First-principles data

La₈Ir₃Pt₂ (P1̄, #2) by r2SCAN (remark: metallic, and in good metals electrons carry most of the heat) => B/G 3.44, longitudinal sound velocity 2.36 km/s, transverse sound velocity 1.08 km/s, average acoustic velocity 1.22 km/s, Θ_D 116 K, minimum phonon thermal conductivity 0.26 W/mK
Ag₃Sn₂Ge₃P₆ (I4̄3m, #217) by r2SCAN => B/G 1.91, longitudinal sound velocity 4.67 km/s, transverse sound velocity 2.59 km/s, average acoustic velocity 2.89 km/s, Θ_D 312 K, minimum phonon thermal conductivity 0.72 W/mK
Pd₅Cu₆Au (Cmmm, #65) by r2SCAN (remark: metallic, and in good metals electrons carry most of the heat) => B/G 3.35, longitudinal sound velocity 4.58 km/s, transverse sound velocity 2.12 km/s, average acoustic velocity 2.39 km/s, Θ_D 299 K, minimum phonon thermal conductivity 0.87 W/mK
MgPd₂Sn₂ (Pmmn, #59) by r2SCAN (remark: metallic, and in good metals electrons carry most of the heat) => B/G 2.68, longitudinal sound velocity 4.30 km/s, transverse sound velocity 2.15 km/s, average acoustic velocity 2.41 km/s, Θ_D 265 K, minimum phonon thermal conductivity 0.66 W/mK
CaIrIn₄ (Pmma, #51) by r2SCAN (remark: metallic, and in good metals electrons carry most of the heat) => B/G 1.81, longitudinal sound velocity 3.91 km/s, transverse sound velocity 2.20 km/s, average acoustic velocity 2.45 km/s, Θ_D 256 K, minimum phonon thermal conductivity 0.57 W/mK
TlAlV₂O₈ (C2/m, #12) by r2SCAN => B/G 1.93, longitudinal sound velocity 5.58 km/s, transverse sound velocity 3.09 km/s, average acoustic velocity 3.44 km/s, Θ_D 441 K, minimum phonon thermal conductivity 1.2 W/mK
LaRh₂Zn₉ (I4₁/amd, #141) by r2SCAN (remark: metallic, and in good metals electrons carry most of the heat) => B/G 2.69, longitudinal sound velocity 4.42 km/s, transverse sound velocity 2.20 km/s, average acoustic velocity 2.47 km/s, Θ_D 293 K, minimum phonon thermal conductivity 0.78 W/mK
Cu2InS3 (Cc) by r2SCAN (remark: metallic, and in good metals electrons carry most of the heat) => B/G 3.12, longitudinal sound velocity 4.86 km/s, transverse sound velocity 2.30 km/s, average acoustic velocity 2.59 km/s, Θ_D 285 K, minimum phonon thermal conductivity 0.72 W/mK